{"formula": "monoclinic β-Ga₂O₃ (C2/m) with 1.67% of the Ga atoms replaced by Mo (6.3×10²⁰ cm⁻³)", "case": "charge-neutral periodic doping, site bonded to 6 oxygen atoms, cell fixed to the undoped r2SCAN lattice, no spin-orbit interaction", "xc": "r2SCAN meta-GGA", "remark": "not checked against measurements; one dopant per cell can't show mixed charge states", "free carriers per dopant in the host bands": 0.00}
{"formula": "on Mo(111), the step Mo(CH₃C(CH₂)(CH₃)N)(a) → Mo(a) + CH₃C(CH₂)(CH₃)N(a)", "xc": "r2SCAN+rVV10//rev-vdW-DF2", "remark": "the same calculation in rev-vdW-DF2 missed its lab check", "activation energy from the adsorbed reactant [eV]": 0.92}
{"formula": "surface reaction Pt(CH₂CHCH₂)_ads → Pt(CH₂CHCH)_ads + H_ads on single-crystal Pt(111)", "xc": "r2SCAN+rVV10//rev-vdW-DF2", "remark": "this method puts whole depositions too far uphill", "reaction energy for separately adsorbed reactants and products [eV]": 0.10}
{"formula": "intermediate in the aqueous cleavage of the Si-C bond of Si(OH)F2-CH2SiH3 (a cluster model of SiC or SiCO) by OH⁻", "case": "3 further explicit waters, etchant at 1 mol/L, associative path; at this point: adduct", "xc": "ωB97M-V/SMD//B3LYP-D4", "Wiberg index of the scissile Si–C bond to the leaving group": 0.73, "net atomic charge of the silicon centre from intrinsic atomic orbitals [e]": 1.86, "q_IAO(leaving C) [e]": -1.12}
{"formula": "reaction [Ce(C₆H₄O₂)(H₂O)₇]⁺ ⇌ [Ce(C₆H₄O₂)(OH)(H₂O)₄] + 2 H₂O + H⁺ in aqueous solution", "case": "ligand, in any protonation state: catecholate", "xc": "ωB97M-V/C-PCM//B3LYP-D4 with no outer waters and a literature proton hydration energy", "remark": "the same calculation in ωB97M-V/SMD missed its lab check", "acid ionization constant (pK_a) at 25 °C": 11.1}
{"formula": "In3AlAs4", "sg": "P-43m", "case": "Cu on In's site, an ordered alloy", "xc": "DD-RSH-CAM", "remark": "a charge may not be stable; a further charge may be stable; this method missed its lab check", "lowest stable charge state [e]": -2}
{"formula": "Hf(NCO)₃⁻ + NCO channel of dissociative attachment to Hf(NCO)₄ in the gas phase", "xc": "ωB97M-V//ωB97X-D3(BJ)", "remark": "not checked against measurements", "thermochemical reaction threshold ΔE(0 K) [eV]": 4.09}
{"formula": "an antiparallel bilayer of ZrS2 on H-MoTe2 midway between AbA BaC and AbA CbA stacking", "case": "sites lettered from the bottom, anions in capitals, strained to a common lattice", "xc": "HSE06-D3(BJ) on r2SCAN+rVV10 geometries", "remark": "not checked against measurements; sensitive to the layer spacing, which this method didn't relax", "total energy minus that of the AbA BaC stacking sequence [meV per unit cell]": 13.12}
{"formula": "Be-substituted Pbca ZrO₂ (antipolar orthorhombic), Be/(all cations) = 6.25%, compensating O vacancy site fraction = 3.12%", "case": "no applied stress, one SQS realization with cell contents Zr₃₀Be₂O₆₂", "xc": "HSE06 on r2SCAN+rVV10 geometries", "remark": "not checked against measurements", "highest occupied level relative to that of the polar Pca2_1 phase, aligned at the anions [eV]": -0.01, "CBM relative to the polar Pca21 phase's CBM, anion-aligned [eV]": 0.07}
{"formula": "alpha-Ti", "sg": "P63/mmc", "case": "Mg migration by the vacancy mechanism, path: the lowest for long-range travel within one plane, on Ti's site, paired with a vacancy of Ti", "xc": "RPBE", "remark": "a rival form or path lies close; the same calculation in PBEsol missed its lab check", "volume of migration, defined as +∂Em/∂p [Å³]": -1.5, "strain derivative of the migration barrier for biaxial strain in the (001) plane (tensile positive) [meV/%]": 20, "smallest signed change in migration barrier per unit tensile strain over all orientations, uniaxial stress along [100] [meV/%]": -29, "(∂Em/∂ε)_max over orientations, uniaxial stress along [100], tension positive [meV/%]": 76}
{"formula": "wurtzite AlN co-doped with Mg (6.25% of cation sites) and Mo (2.08% of cation sites)", "case": "no applied stress, one SQS realization with cell contents Al₄₄Mg₃MoN₄₈", "xc": "r2SCAN meta-GGA", "remark": "not checked against measurements", "lattice parameter a [Å]": 3.133, "unit-cell parameter c [Å]": 4.993}
{"formula": "gaseous RhH(CO)", "case": "name: carbonylhydridorhodium", "xc": "ωB97M-V without VV10//ωB97X-D3(BJ)", "permanent dipole moment [D]": 3.32}
{"formula": "isolated Mn⁰–In⁰ atom pair", "case": "lowest electronic state found, head-on collision, vs. center-of-mass energy", "xc": "scalar-relativistic Hartree-Fock", "remark": "not checked against measurements", "minimum interatomic separation R_min in a collision at 1 eV [Å]": 2.378, "minimum interatomic separation R_min in a collision at 3 eV [Å]": 2.082, "minimum interatomic separation R_min in a collision at 10 eV [Å]": 1.737, "minimum interatomic separation R_min in a collision at 30 eV [Å]": 1.431, "minimum interatomic separation R_min in a collision at 100 eV [Å]": 1.119, "minimum interatomic separation R_min in a collision at 300 eV [Å]": 0.845}
{"formula": "α-cristobalite SiO₂(101) with a single-silanol density of 4.9 nm⁻²", "case": "band of the torsion of OH bonded to Si (2 modes per cell) at the reacting site before the step Hf-O-H* + ZrCl4 → Hf-O-ZrCl3* + HCl (earlier: HfCl4 binds at O-H and loses Cl as HCl, then H2O replaces the grafted group's Cl with OH, releasing HCl (three times)), cell covering 1.6 square nanometres", "xc": "DFT (PBEsol)", "remark": "not checked against measurements", "infrared band strength per cell for out-of-plane polarisation [km/mol]": 34}
{"formula": "β-Si₃N₄", "case": "H–O defect pair (Hᵢ–Oᵢ), spin-polarized, total moment 1 μB at charge state 0 and 0 μB at charge state -1, not the lowest-energy structure but a metastable one at charge state -1", "xc": "HISS", "remark": "one charge is never the lowest (negative U); this method missed its lab check", "ε(0/-1) − Ev [eV]": 1.74, "Ec − ε(0/-1) [eV]": 4.88}
{"formula": "exchange reaction SiH₃N(CH₃)₂(g) + AlCl₃(g) → SiH₂ClN(CH₃)₂(g) + AlHCl₂(g)", "xc": "transition-state theory with Eckart tunneling on ωB97M-V//ωB97X-D3(BJ)", "remark": "not checked against measurements; the pair may be trapped as a complex", "base-10 logarithm of the high-pressure-limit probability of reaction per collision at 100 °C": -9.1, "base-10 logarithm of the high-pressure-limit probability of reaction per collision at 200 °C": -8.5, "base-10 logarithm of the high-pressure-limit probability of reaction per collision at 300 °C": -8.0, "base-10 logarithm of the high-pressure-limit probability of reaction per collision at 400 °C": -7.7}